Computed values

According to the bands' velocities (r2SCAN, with PBEsol's spin-orbit correction), calcium hafnium antimonide (CaHfSb) (space group P4/nmm, No. 129) (spin-orbit: if heavy) has an ω<sub>p</sub> (r2SCAN + SOC correction, if any) of 2.80 eV.
According to the bands' velocities (r2SCAN, with PBEsol's spin-orbit correction), Hf<sub>2</sub>ScB<sub>2</sub>N<sub>2</sub> (space group R-3m, No. 166) (spin-orbit: if heavy) has an ω<sub>p</sub> (r2SCAN + SOC correction, if any) of 5.03 eV.
According to the bands' velocities (r2SCAN, with PBEsol's spin-orbit correction), tantalum molybdenum boride (TaMoB<sub>2</sub>) (space group Amm2, No. 38) (spin-orbit: if heavy) has an ω<sub>p</sub> (r2SCAN + SOC correction, if any) of 5.91 eV.
At the the bands' velocities (r2SCAN, with PBEsol's spin-orbit correction) level, tantalum aluminum silicide (TaAlSi) (space group Fdd2, No. 43) (spin-orbit: if heavy) shows an ω<sub>p</sub> (r2SCAN + SOC correction, if any) of 4.39 eV.
According to the bands' velocities (r2SCAN, with PBEsol's spin-orbit correction), In3Te4 (space group R-3m) (spin-orbit: if heavy) has an ω<sub>p</sub> (r2SCAN + SOC correction, if any) of 3.06 eV.
According to the bands' velocities (r2SCAN, with PBEsol's spin-orbit correction), bismuth indium telluride (BiIn<sub>3</sub>Te<sub>4</sub>) (space group I4/mmm, No. 139) has an ω<sub>p</sub> (r2SCAN + SOC correction, if any) of 4.34 eV.
At the the bands' velocities (r2SCAN, with PBEsol's spin-orbit correction) level, dihafnium nitride (Hf<sub>2</sub>N) (space group P-3m1, No. 164) (spin-orbit: if heavy) shows an ω<sub>p</sub> (r2SCAN + SOC correction, if any) of 4.13 eV.
At the the bands' velocities (r2SCAN, with PBEsol's spin-orbit correction) level, magnesium hafnium hydride (MgHfH<sub>4</sub>) (space group R-3m, No. 166) (spin-orbit: if heavy) shows an ω<sub>p</sub> (r2SCAN + SOC correction, if any) of 3.78 eV.
At the the bands' velocities (r2SCAN, with PBEsol's spin-orbit correction) level, D023 hafnium trialuminide shows an ω<sub>p</sub> (r2SCAN + SOC correction, if any) of 4.59 eV.
According to the bands' velocities (r2SCAN, with PBEsol's spin-orbit correction), titanium tantalum nitride (Ti<sub>3</sub>TaN<sub>4</sub>) (space group Pm-3m, No. 221) has an ω<sub>p</sub> (r2SCAN + SOC correction, if any) of 8.49 eV.
According to the bands' velocities (r2SCAN, with PBEsol's spin-orbit correction), calcium hafnium nitride (Ca<sub>2</sub>Hf<sub>2</sub>N<sub>3</sub>) (space group R-3m, No. 166) (spin-orbit: if heavy) has an ω<sub>p</sub> (r2SCAN + SOC correction, if any) of 4.38 eV.
At the the bands' velocities (r2SCAN, with PBEsol's spin-orbit correction) level, TiP-type hafnium monophosphide (spin-orbit: if heavy) shows an ω<sub>p</sub> (r2SCAN + SOC correction, if any) of 3.04 eV.
At the the bands' velocities (r2SCAN, with PBEsol's spin-orbit correction) level, sodium silver antimonide (Na<sub>2</sub>AgSb<sub>2</sub>) (space group C2/m, No. 12) shows an ω<sub>p</sub> (r2SCAN + SOC correction, if any) of 2.89 eV.
At the the bands' velocities (r2SCAN, with PBEsol's spin-orbit correction) level, rock-salt HfN (space group Fm-3m) (spin-orbit: if heavy) shows an ω<sub>p</sub> (r2SCAN + SOC correction, if any) of 9.17 eV.
According to the bands' velocities (r2SCAN, with PBEsol's spin-orbit correction), Zr<sub>4</sub>P<sub>3</sub>Te<sub>2</sub> (space group P-3m1, No. 164) (spin-orbit: if heavy) has an ω<sub>p</sub> (r2SCAN + SOC correction, if any) of 3.43 eV.
According to the bands' velocities (r2SCAN, with PBEsol's spin-orbit correction), lead tin arsenide (PbSn<sub>3</sub>As<sub>4</sub>) (space group Cmmm, No. 65) (spin-orbit: if heavy) has an ω<sub>p</sub> (r2SCAN + SOC correction, if any) of 6.77 eV.
At the the bands' velocities (r2SCAN, with PBEsol's spin-orbit correction) level, A15 Ta<sub>3</sub>Sb (spin-orbit: if heavy) shows an ω<sub>p</sub> (r2SCAN + SOC correction, if any) of 1.86 eV.
At the the bands' velocities (r2SCAN, with PBEsol's spin-orbit correction) level, AsTeSe4 (space group C2/m) shows an ω<sub>p</sub> (r2SCAN + SOC correction, if any) of 2.96 eV.
At the the bands' velocities (r2SCAN, with PBEsol's spin-orbit correction) level, Mg6GeSb (space group P4/nmm) (spin-orbit: if heavy) shows an ω<sub>p</sub> (r2SCAN + SOC correction, if any) of 3.69 eV.
At the the bands' velocities (r2SCAN, with PBEsol's spin-orbit correction) level, the W-Mo-Tc-Al compound WMo<sub>2</sub>Tc<sub>3</sub>Al (space group P4/mmm, No. 123) shows an ω<sub>p</sub> (r2SCAN + SOC correction, if any) of 3.57 eV.
At the the bands' velocities (r2SCAN, with PBEsol's spin-orbit correction) level, super-Cmcm indium monoantimonide shows an ω<sub>p</sub> (r2SCAN + SOC correction, if any) of 6.28 eV.
At the the bands' velocities (r2SCAN, with PBEsol's spin-orbit correction) level, the Ta-Tc compound Ta<sub>3</sub>Tc (space group P4/mmm, No. 123) (spin-orbit: if heavy) shows an ω<sub>p</sub> (r2SCAN + SOC correction, if any) of 6.59 eV.
According to the bands' velocities (r2SCAN, with PBEsol's spin-orbit correction), strontium platinum aluminum silicide (SrPtAl<sub>4</sub>Si<sub>2</sub>) (space group P4/mmm, No. 123) (spin-orbit: if heavy) has an ω<sub>p</sub> (r2SCAN + SOC correction, if any) of 3.12 eV.
At the the bands' velocities (r2SCAN, with PBEsol's spin-orbit correction) level, the V-W-Re compound V<sub>2</sub>WRe (space group Fm-3m, No. 225) (spin-orbit: if heavy) shows an ω<sub>p</sub> (r2SCAN + SOC correction, if any) of 6.43 eV.
According to the bands' velocities (r2SCAN, with PBEsol's spin-orbit correction), the Y-Ni-Au compound Y<sub>4</sub>NiAu<sub>3</sub> (space group Pmm2, No. 25) has an ω<sub>p</sub> (r2SCAN + SOC correction, if any) of 3.59 eV.
According to the bands' velocities (r2SCAN, with PBEsol's spin-orbit correction), SrPt2AuO6 (space group Cmmm) (spin-orbit: if heavy) has an ω<sub>p</sub> (r2SCAN + SOC correction, if any) of 1.98 eV.
According to the bands' velocities (r2SCAN, with PBEsol's spin-orbit correction), Sc<sub>5</sub>As<sub>2</sub>Te<sub>4</sub> (space group P2/m, No. 10) (spin-orbit: if heavy) has an ω<sub>p</sub> (r2SCAN + SOC correction, if any) of 2.23 eV.
According to the bands' velocities (r2SCAN, with PBEsol's spin-orbit correction), yttrium iridium silicide (Y<sub>5</sub>Ir<sub>2</sub>Si) (space group I4/mcm, No. 140) (spin-orbit: if heavy) has an ω<sub>p</sub> (r2SCAN + SOC correction, if any) of 1.78 eV.
According to the bands' velocities (r2SCAN, with PBEsol's spin-orbit correction), osmium(VI) oxide (OsO<sub>3</sub>) (space group Pm-3m, No. 221) (spin-orbit: if heavy) has an ω<sub>p</sub> (r2SCAN + SOC correction, if any) of 6.05 eV.
At the the bands' velocities (r2SCAN, with PBEsol's spin-orbit correction) level, calcium hafnium boride (CaHf<sub>3</sub>B<sub>8</sub>) (space group P6/mmm, No. 191) (spin-orbit: if heavy) shows an ω<sub>p</sub> (r2SCAN + SOC correction, if any) of 4.00 eV.
At the the bands' velocities (r2SCAN, with PBEsol's spin-orbit correction) level, Sc4HfN5 (space group I4/m) (spin-orbit: if heavy) shows an ω<sub>p</sub> (r2SCAN + SOC correction, if any) of 4.58 eV.
At the the bands' velocities (r2SCAN, with PBEsol's spin-orbit correction) level, scandium hafnium boride (ScHfB<sub>4</sub>) (space group Immm, No. 71) (spin-orbit: if heavy) shows an ω<sub>p</sub> (r2SCAN + SOC correction, if any) of 5.38 eV.